Calculated properties

| crystal | symmetry | case | functional | remark | result |
|---|---|---|---|---|---|
| argutite (germanium dioxide) | - | Rh_Ge, charge +1, spin 1, about D2h symmetry, nucleus: O with 2 Ge at 1.89 to 1.95 Å and 1 Rh at 1.91 Å, 1.91 Å from the atom with the most spin, mean of 4 alike | HSE06 hybrid DFT | - | isotropic ¹⁷O hyperfine coupling a -8.11 MHz; axial ¹⁷O hyperfine coupling b (A∥ = a + 2b) -14.0 MHz; quadrupole coupling eQVzz/h of ¹⁷O 5.38 MHz; field-gradient asymmetry η 0.41; net spin on the atom (in its Voronoi cell) 0.153 electrons; net s spin on the atom (in its PAW sphere) 0.003 electrons |
| F interstitial in a monoclinic ZrO2(010) stack sandwiched between TiN(001) electrodes, with 5.5 more O atoms per nm² | - | 2.4 Å inside the electrode from interface 1, 9.2×10¹³ per cm² | DFT (PBEsol) | one site in one model; the defect moves or rebonds away from this site; not checked against measurements | formation energy at the electrode's Fermi level (against F2 molecules) -0.59 eV |
| ZnO(10-10) (wurtzite, P6_3mc, clean surface) | - | etch step SOCl2(g) → Cl (on 2 Zn) + SOCl (on 1 O and 1 Zn), with the surface's Zn-O formed, and Zn-O parted (SOCl2 breaking its S-Cl bond), 1.34 nm² cell | r2SCAN+rVV10 | - | highest occupied level of the slab (before the step, relative to vacuum) -5.91 eV; lowest unoccupied level of the slab (before the step, relative to vacuum) -4.68 eV |
| alpha-Al2O3 | R-3c | C on O's site next to Mg on Al's site, charge 0, spin 1/2, about C1 symmetry, nucleus: Al with 5 O at 1.79 to 2.06 Å and 1 C at 2.00 Å, 2.0 Å from the atom with the most spin | DD-PBE0 on HSE06 geometries | the isotropic part lacks core polarization | isotropic ²⁷Al hyperfine coupling a 15.1 MHz; axial ²⁷Al hyperfine coupling b (A∥ = a + 2b) 5.63 MHz |
| hydrogen interstitial defect in a-In-Nb-O, In/Nb = 5/1 | - | mean over sites | r2SCAN meta-GGA | a learned potential made the glass; not checked against measurements; the RPA puts such levels lower in energy; single trapped electrons weren't searched, and may be lower in hybrids; some of its traps are shallow in r2SCAN, and may ionise in a larger cell | transition level below conduction band (+1/-1) -0.67 eV; transition level below conduction band (+1/-1, after any downhill hop at each charge) -0.63 eV |
| zircon-type hafnium silicate | - | Sr_Hf | r2SCAN meta-GGA | - | unpaired electrons (charge 0) 0.0; unpaired electrons (charge -1) 1; unpaired electrons (charge -2) 0.0 |
| ZrSi2 | Cmcm | free-standing 0.93 nm diameter [100] nanowire, 15 atoms per repeat, as Zr5Si10, 300 K, current along the wire | PBEsol on rescaled r2SCAN geometries | not checked against measurements; partly reconstructed from the ideal cut; its moments gain little, and may vanish with more k-points | ballistic conductance (Fermi level shifted by -0.2 eV) 3.89 G₀; ballistic conductance (Fermi level shifted by -0.1 eV) 2.70 G₀; ballistic conductance (Fermi level shifted by +0.1 eV) 3.18 G₀; ballistic conductance (Fermi level shifted by +0.2 eV) 3.36 G₀ |
| dissociation of adsorbed HCOOH into adsorbed CHOH and O on the Ru(0001) surface precovered with 1.9 MeCp ligands per nm² | - | 1.59 nm² cell | harmonic transition-state theory on RPBE//rev-vdW-DF2 | - | log10 of the forward rate constant in s⁻¹ (200 °C) 2.2; log10 of the forward rate constant in s⁻¹ (300 °C) 3.9; log10 of the forward rate constant in s⁻¹ (400 °C) 5.2 |
| 4H-SiC | P63mc | Mg on Si's site next to P on Si's site, 4H polytype, charge -1, C1 symmetry | PBEsol at r2SCAN's lattice | - | bond length P-C (the shortest at the defect) 1.738 Å |
| amorphous In-Zn oxide (In:Zn = 1:2) | - | Zn atom (bonded to 4 O; 3.90 Å from the defect) at an O vacancy with two H 4.1 and 4.2 Å away (charge 0; as two H on metals; the missing O was bonded to 4 In; the metals nearest to the vacant site are In at 2.3 Å, In at 2.6 Å, In at 2.6 Å, In at 2.8 Å and Zn at 3.0 Å) | LAK on r2SCAN geometries | such values missed their lab check; a learned potential made the glass | quadrupole coupling C_Q of ⁶⁷Zn 14.7 MHz |
| C diffusion along the coincidence interface of Mo(110) with bcc Ta(110) | - | matched at 9:8 surface cells, rotated by 19.5°, Ta strained by 1.1% and 1.1% | DFT (PBEsol) | the same calculation in r2SCAN missed its lab check; an idealized interface; metastable, as the host can rebuild around the defect; the defect probably lies lower away from the interface; an atom of the conductor has entered the other material | activation energy including any defect formation (along [-111]) 1.30 eV; activation energy including any defect formation (along [1-12]) 1.30 eV; activation energy in the easiest direction minus the bulk's -0.04 eV; activation energy in the easiest direction minus the bulk's, plus the segregation energy -1.17 eV |
| baddeleyite (zirconia) | - | Cl_O-Y_Zr complex, in its lowest form at each charge | r2SCAN meta-GGA | the supercell may bias an open shell's anisotropy; unreliable, as a carrier is only weakly bound; not checked against measurements | lowest principal value of the elastic dipole (positive if it expands the crystal) (charge -1, Fermi level at the valence band top) 6.1 eV; middle principal value of the elastic dipole (positive if it expands the crystal) (charge -1, Fermi level at the valence band top) 16.2 eV; highest principal value of the elastic dipole (positive if it expands the crystal) (charge -1, Fermi level at the valence band top) 27.5 eV |
| CH on Si-precovered (3.9 nm⁻²), Si-terminated NbSi2(10-12) | - | 1.53 nm² cell | rev-vdW-DF2 | the surface itself rearranges; an adsorbed state may be short-lived; the search may have missed a lower arrangement of the layer | net Bader charge on the adsorbate -1.77 e; work function change on adsorption 0.04 eV; highest harmonic wavenumber of the adsorbate 3080 cm-1 |
| aqueous [Co(C2O4)2(H2O)2]⁻ ion | - | octahedral, singlet, ligand bound by 4 carboxyl O; ligand, in any protonation state: oxalate | ωB97M-V/SMD//B3LYP-D4 with no outer waters | - | HOMO energy -10.094 eV; LUMO energy (may be a diffuse state) -0.147 eV; continuum solvation energy -363.3 kJ/mol; dipole moment (about the center of mass) 18.45 D |
| hydrogen interstitial defect in a-Sn-Zn-O, Sn/Zn = 1/2 | - | 154-atom sample no. 2, Fermi level at the conduction band minimum, against ½H2 | HISS | a learned potential made the glass; the activation energy is too high, to judge by measurements on In-Ga-Zn oxides | lowest formation energy plus long-range migration barrier (charge +1) 0.56 eV |
| pristine Si(001)(2×1) | - | band of the Ge-B stretch of BH2 bonded to two Ge (the higher in wavenumber of 2 such; one mode per cell) at the reacting site after the step BH3(g) → BH2* + H* (at the two atoms of one dimer (bare Ge and bare Ge)), 2.4 nm² cell | DFT (PBEsol) | the product may have lower forms | harmonic wavenumber 581 cm-1 |